Simulation summary

CrB-type zirconium monosilicide(110) slab, film 14.0 angstroms in thickness by LDA → density of states within about 0.2 eV of the Fermi level 0.624 states/eV per atom
CuSnO2 (P4mm), two-dimensional (2D) nanosheet, thickness of 4 layers by LDA (remark: doubtful) → density of states within about 0.2 eV of the Fermi level 0.365 states/eV per atom
Ti3CoPd2Ge3 (Amm2), (010) surface, 5.7 Å film by PBE → density of states within about 0.2 eV of the Fermi level 0.962 states/eV per atom
TaWN2 (Imm2) by PBE → density of states within about 0.2 eV of the Fermi level 0.367 states/eV per atom
Co2NiSi6(11-20) slab (P-3m1), film 5.6 angstroms in thickness by LDA → density of states within about 0.2 eV of the Fermi level 0.521 states/eV per atom
hcp Ag (P63/mmc), (10-10) surface, 7.5 Å film by revPBE (remark: doubtful) → density of states within about 0.2 eV of the Fermi level 0.271 states/eV per atom
GeCSi6(010) slab (Cm), film 9.1 angstroms in thickness by LDA → density of states within about 0.2 eV of the Fermi level 0.271 states/eV per atom
HfFeSi(010) slab (Pnma), film 7.9 angstroms in thickness by r2SCAN (remark: doubtful) → density of states within about 0.2 eV of the Fermi level 0.844 states/eV per atom
TaNbC2(10-10) slab (P-3m1), film 16.2 angstroms in thickness by PBEsol (remark: doubtful) → density of states within about 0.2 eV of the Fermi level 0.446 states/eV per atom
Co3Fe (Pm-3m) by PBEsol → density of states within about 0.2 eV of the Fermi level 1.116 states/eV per atom, spin polarisation near the Fermi level -53.69 %, largest spin moment on one atom 2.484 μB
TiTa3C3(11-20) slab (R3m), film 4.6 angstroms in thickness by PBE → density of states within about 0.2 eV of the Fermi level 0.672 states/eV per atom
AgNiIn (I4mm), (100) surface, 9.4 Å film by LDA → density of states within about 0.2 eV of the Fermi level 0.548 states/eV per atom